| crystal | space group | case | functional | remark | result |
|---|---|---|---|---|---|
| monoclinic Co8PdPtNi4 | #6 | - | PET-OMat-S (machine-learned potential) | - | V/N 12 Å3/atom |
| monoclinic CsTlF2(001) | #12 | 10.8 Å film | HSE12s | - | theoretical E_gap 4.6 eV |
| trigonal Ru2Co3Ni | #156 | - | GGA-PBEsol | - | ΔEf 0.1 eV atom⁻¹ |
| Ni3Au2In2 | R-3m | (0001) surface, 13.3 Å film | HSE | - | theoretical E_gap 0.0 eV |
| 6H-BaRuO3 | - | Ti at the Ru position (Ti_{Ru}) (site 2 of 2), 1 in 6 | r²SCAN | doubtful: the cells may be in different spin or electronic states, so their differences needn't come from the stated change | ΔV/V (per-atom volumes) 1.360 % |
| CuIrCl6 | C2/m | - | r²SCAN+D3(BJ) | - | a 6.167 Å; b 10.29 Å; c lattice constant 6.174 Å |
| monoclinic Pb6S5Te(110) | #10 | 3.7 Å film | HSE | - | IP 4.6 eV |
| trigonal Co2Ag(10-11) | #164 | 8.9 Å film | r²SCAN | - | DOS near EF (about ±0.2 eV) 0.700 states/eV per atom; spin polarization near the Fermi level -62.59 %; highest spin moment of any atom 2.064 Bohr magnetons |